Simulation summary

Within DFT (r2SCAN), In3AlPNSb2 in Pm is found to have an average distance d_avg from P to the 4 nearest atoms of 2.498 Å and an average distance d_avg from N to the 4 nearest atoms of 2.187 Å.

Within DFT-PBEsol, Tl2InH3F6 in C2/m is found to have an average distance d_avg from Tl to the 6 nearest atoms of 2.788 Å and an average distance d_avg from In to the 6 nearest atoms of 2.739 Å.